DFT results

[transition-state theory on ωB97M(2)//PBE0-D3(BJ)] the gas-phase reaction AsH2(OiPr) → AsH2(OH) + propene (remark: not checked against measurements): log10 k∞ (s⁻¹) at 200 °C = -14.2, log10 k∞ (s⁻¹) at 300 °C = -9.3, log10 k∞ (s⁻¹) at 400 °C = -5.8
[transition-state theory on ωB97M-V//PBE0-D3(BJ)] gas-phase reaction BH2(NEt2) → BH2(NHEt) + C2H4 (remark: not checked against measurements): log10 k∞ (s⁻¹) at 200 °C = -26.0, log10 k∞ (s⁻¹) at 300 °C = -19.0, log10 k∞ (s⁻¹) at 400 °C = -14.0
[transition-state theory on CCSD(T)//PBE0-D3(BJ)] the gas-phase reaction TaEtF4 → TaHF4 + C2H4 (remark: not checked against measurements): log10 k∞ (s⁻¹) at 200 °C = -3.6, log10 k∞ (s⁻¹) at 300 °C = -0.8, log10 k∞ (s⁻¹) at 400 °C = 1.2
[transition-state theory on CCSD(T)//PBE0-D3(BJ)] gas-phase reaction GeCl3(NHMe) → GeHCl3 + HN=CH2 (remark: not checked against measurements): log10 k∞ (s⁻¹) at 200 °C = -23.5, log10 k∞ (s⁻¹) at 300 °C = -17.1, log10 k∞ (s⁻¹) at 400 °C = -12.7